compound; symmetry; case; experimental value; method; remark; result
ScZr6N8; Fm-3m; -; -; r2SCAN; -; calculated band-gap energy 0.00 eV
TiSn6O8; #216; -; -; HSE06; -; calculated minimum vertical gap between the valence and conduction bands 2.46 eV
PbBi6O4(PO4)4(001) surface; #2; against: InP; -; band alignment (HSE06, as a correction to r2SCAN); about 0.8 eV less on a face of like energy; minimum band offset relative to InP (HSE06) 1.64 eV
VRu5Ir2(100) surface; #38; -; -; r2SCAN; -; surface formation energy 2.78 J m-2
Hg5(SO4)S4; #1; -; -; G₀W₀@r2SCAN; -; calculated Eg^QP (G₀W₀) 2.77 eV
PtSnTe; Pbca; -; -; r2SCAN+rVV10; -; net spin moment 0.00 μ_B/atom
gray Se; -; -; electronic permittivity 12 (trigonal, along c, far-infrared reflectivity); r2SCAN; -; electronic part of the relative permittivity at the r²SCAN level 10.53
K2PdSi5S12; P4/nbm; -; -; r2SCAN; -; formation energy -0.90 eV/atom